formula; space group; case; theory; remark; result; experiment
trigonal ordered BeZnS1.25Se0.75; #156; -; HSE06; -; computed minimum direct energy gap 3.239 eV; -
CrF6; R-3; at 1 GPa; DD-RSH-CAM; -; computed minimum direct energy gap 5.458 eV; -
rhombohedral ordered Cs0.5K0.5Cl; #166; -; SCAN0; -; computed minimum direct energy gap 5.460 eV; -
trigonal MgCd2Se3; #156; -; HSE06; -; computed minimum direct energy gap 1.924 eV; -
Pb2MgS2Se; P-3m1; on the lattice of Pb2CdS2Se; DSH+SOC; -; computed minimum direct energy gap 0.939 eV; -
monoclinic RbHS (rubidium hydrogen sulfide); #11; +1.5% biaxial strain in the (010) plane, other dimensions held; RS-DDH; -; computed minimum direct energy gap 5.788 eV; -
trigonal ordered Hg0.125Zn0.875S0.75Te0.25; #156; +3% biaxial strain in the (0001) plane, other dimensions held; PBEsol; doubtful: the gap is so narrow that the bands may be crossed or inverted; computed minimum direct energy gap 0.034 eV; -
CdSiP2; I-42d; -; LC-ωPBE; -; computed minimum direct energy gap 6.304 eV; smallest direct gap 2.71 eV (300 K, reflectance spectra)
half-Heusler NbIrGe; -; -1.5% uniaxial strain along [111]; PBEsol; -; computed minimum direct energy gap 1.036 eV; -
rhombohedral ordered Ga0.5Al0.5As0.75Sb0.25; #160; -; r²SCAN; -; computed minimum direct energy gap 0.396 eV; -
Cd2YBiO6; R3; -; PBEsol; -; computed minimum direct energy gap 1.070 eV; -
monoclinic C6N4 (TCNE); #14; -; optB88-vdW; -; computed minimum direct energy gap 2.174 eV; -
cubic ordered AlP0.875As0.125; #216; -; HSE06; -; computed minimum direct energy gap 2.124 eV; -
rhombohedral ordered Mg0.2Cd0.4Zn0.4O; #160; +2% biaxial strain in the (10-10) plane, other dimensions held; HISS; -; "computed minimum direct energy gap 2.562 eV; strain-induced change in total energy 9.823 meV per atom; half-trace of the in-plane stress tensor (compression negative) 5.679 GPa"; -
trigonal Li3ScAs2; #164; -; HSE06; doubtful; computed minimum direct energy gap 1.356 eV; -
tetragonal Rb2CaCl2I2; #139; +2% biaxial strain in the (001) plane, other dimensions held; DD-RSH-CAM; -; computed minimum direct energy gap 6.780 eV; -
rhombohedral Sc2ZnSnO6; #146; -1% uniaxial strain along [0001]; LDA; -; computed minimum direct energy gap 3.039 eV; -
rhombohedral LiLaSn2O6; #146; -; HSE06; -; computed minimum direct energy gap 4.248 eV; -
trigonal KInW2O8 (potassium indium double tungstate); #164; on the lattice of RbInW2O8; evGW0@r2SCAN; -; computed minimum direct energy gap 7.064 eV; -
cubic ordered CsCd0.5Zn0.5F3; #225; -; GW (G₀W₀@PBE); -; computed minimum direct energy gap 6.275 eV; -
rhombohedral ordered Na0.5Cs0.5CaCl3; #146; -; HSE06; -; computed minimum direct energy gap 6.576 eV; -
rhombohedral ordered Zr0.5Hf0.5C; #160; -; PBEsol0; -; computed minimum direct energy gap 1.459 eV; -
hexagonal chromium disilicide; -; -1% biaxial strain in the (0001) plane; rSCAN; -; computed minimum direct energy gap 0.786 eV; unstrained CrSi2 (P6222): smallest direct gap 0.67 eV (optical absorption)
MgZnS2; I-42d; at 4 GPa; r2SCAN+D3(BJ); -; computed minimum direct energy gap 3.655 eV; -
Ge3S4Se2; P3m1; -; HSE06; -; computed minimum direct energy gap 1.327 eV; -
trigonal ordered InP0.5As0.5; #156; +2.4% biaxial strain in the (0001) plane; OFR2; -; computed minimum direct energy gap 0.199 eV; -
monoclinic Sr3Al2As3P; #5; +2.4% uniaxial strain along [100]; PBEsol+D3; -; computed minimum direct energy gap 1.137 eV; -
La2Mn2O3Te2; I4/mmm; -2.4% biaxial strain in the (100) plane, other dimensions held; HSE06; -; "computed minimum direct energy gap 2.239 eV; max. atomic spin moment ms 4.206 μ_B; strain-induced change in total energy 12.89 meV per atom; half-trace of the in-plane stress tensor (compression negative) -4.521 GPa"; -
RbK2ReO4; I-4; +1.6% biaxial strain in the (001) plane, other dimensions held; LC-ωPBE; -; "computed minimum direct energy gap 9.203 eV; strain-induced change in total energy 3.002 meV per atom; half-trace of the in-plane stress tensor (compression negative) 1.461 GPa"; -
monoclinic CsRbHOF; #8; -; HSE06; -; computed minimum direct energy gap 5.142 eV; -
monoclinic MgH4O2Br2; #12; on the lattice of MgH4O2I2; DD-r2SCANH; -; computed minimum direct energy gap 7.578 eV; -
rhombohedral Cd2InSbO6; #146; -; LDA; -; computed minimum direct energy gap 0.851 eV; -